Simulation summary

Cs2VCl4Br2 (I4/mmm), (101) surface, 11.9 Å film | DFT-HSE06 | calculated band-gap energy: 2.12 eV
D022 NbPd3 (I4/mmm) | HISS | near-Fermi-level density of states (DOS, window half-width ≈ 0.4 eV): 0.338 states/eV per atom
Ca3Al2O6 (I4/mmm), P substituting for O (next to 1 Al), 1 in 30 | PBEsol+D3 | total spin magnetic moment of the cell: 1 μB | largest local magnetic moment (spin contribution): 0.550 μB
(110)-oriented NbRhSb surface (No. 216), 10.9 Å film | DFT-r2SCAN (remark: doubtful) | magnetic moment: 0.06 μB/atom
BeHg<sub>3</sub>S<sub>4</sub> (No. 215) | DFT-r2SCAN | formation energy from the elements: -0.44 eV/atom
CsCd<sub>4</sub>P<sub>3</sub> (No. 123) | DFT-HSE06 | calculated largest E<sub>g</sub> near the Fermi energy: 1.190 eV | calculated electronic gap between occupied and empty levels: 1.190 eV
orthorhombic zinc tin nitride (No. 33) | HSE12s | calculated band-gap energy: 1.53 eV
ThCd<sub>2</sub> (No. 191) | rev-vdW-DF2 (remark: doubtful: it includes the strain energy of another functional's geometry) | formation energy from the elements: -0.20 eV/atom
WSSe (No. 58), neutral V<sub>W</sub> center, 24-atom cell, from the pure elements | rev-vdW-DF2 | ΔE<sub>f</sub>: 4.90 eV
Tl<sub>2</sub>MnBrCl<sub>5</sub> (No. 107) | PET-OMat-S (machine-learned potential) | highest zone-center phonon frequency of the computed cell: 329.4 1/cm | mixing energy relative to Tl<sub>2</sub>MnBr<sub>6</sub> and Tl<sub>2</sub>MnCl<sub>6</sub> in the Fm-3m structure: 0.500 meV/atom
K<sub>2</sub>NiBr<sub>5</sub> (No. 107), neutral V<sub>Ni</sub> center, 32-atom cell | DFT-PBEsol | total spin magnetic moment of the cell: 2 μB | largest local magnetic moment (spin contribution): 0.534 μB
(001)-oriented In<sub>4</sub>Bi surface (No. 12), 5.5 Å film | DFT-HSE06 (remark: doubtful) | near-Fermi-level density of states (DOS, window half-width ≈ 0.2 eV): 0.360 states/eV per atom
BaMgAu2Al2 (P-3m1), (11-20) surface, 9.0 Å film | DFT-HSE06 | near-Fermi-level density of states (DOS, window half-width ≈ 0.2 eV): 0.344 states/eV per atom
MoV<sub>3</sub>Se<sub>8</sub> (No. 6), neutral v<sub>V</sub> center (site 1 of 3), 24-atom cell | r2SCAN+rVV10 | avg. 1NN radial relaxation around the defect (+ outward, − inward): 0.058 Å | largest displacement of a host atom: 0.559 Å
Nb<sub>3</sub>MnS<sub>6</sub> (No. 182), Cr<sub>Mn</sub> center, 1 in 4 | DFT-r2SCAN | cell parameter a: 5.813 Å | lattice constant c: 12.47 Å | ⟨d⟩ from the doped site to its 6 NNs: 2.413 Å | relative change in volume per atom: -1.083 %
(001)-oriented Hf<sub>5</sub>TaRu<sub>6</sub> surface (No. 71), 6.8 Å film | SG4 (remark: doubtful: it includes the strain energy of another functional's geometry) | surface energy: 2.51 J m⁻²